Computed values

## reaction Ir(hfac)(CO)2(g) + O2(g) → Ir(s) + CF3CHO(g) + 3/2 CF2O(g) + 7/2 CO(g), hfac: hexafluoroacetylacetonate
RPBE//rev-vdW-DF2 results
remark: this method missed its lab check, putting depositions too far uphill
electronic reaction energy: -0.98 eV
reaction free energy with each gas at 1 bar (200 °C): -4.47 eV
reaction free energy with each gas at 1 bar (300 °C): -5.13 eV
reaction free energy with each gas at 1 bar (400 °C): -5.78 eV